{"formula": "Ca₆Au₅Bi", "sg": "Cmmm", "xc": "DFT-r2SCAN", "states at the Fermi level per eV per atom of its element (Ca 3d)": 0.46, "states at the Fermi level per eV per atom of its element (Au 5d)": 0.037, "states at the Fermi level per eV per atom of its element (Bi 6s)": 0.023, "states at the Fermi level per eV per atom of its element (Bi 6p)": 0.19}